complex of one oxygen vacancy and 2 fluorine atoms near the a-SiO2/a-InGaZnO4 interface, within non-crystalline SiO2, 0.3 Å from interface no. 1 by HSE06 hybrid DFT (remark: one site in one model; this method missed its lab check) → one third of the trace of the 17O hyperfine tensor A, atom with the most spin, charge state +1 -25.6 MHz
interstitial O near the a-HfO2/a-In3GaZn2O8 interface, 5.8 Å into the amorphous In3GaZn2O8 from interface 2, bonded to 1 O at charge +2, bonded to 1 Ga + 2 In + 1 Zn at charge -2 by HSE06 hybrid DFT (remark: one site in one model; the defect moves or rebonds away from this site; this method missed its lab check) → one third of the trace of the 17O hyperfine tensor A, atom with the most spin, charge state +1 -52.3 MHz
Zn substituting for Al near the a-Al2O3/a-InGaZn4O7 interface, interface 1, depth 0.4 Å into a-InGaZn4O7, 5 oxygen neighbors by HSE06 hybrid DFT (remark: one site in one model; this method missed its lab check) → one third of the trace of the 17O hyperfine tensor A, atom with the most spin, charge state 0 -51.7 MHz
complex of one oxygen vacancy and 2 chlorine atoms near the a-Al2O3/a-InGaZnO4 interface, within non-crystalline Al2O3, 0.6 Å from interface no. 1 by HSE06 hybrid DFT (remark: one site in one model; this method missed its lab check) → one third of the trace of the 17O hyperfine tensor A, atom with the most spin, charge state +1 -79.3 MHz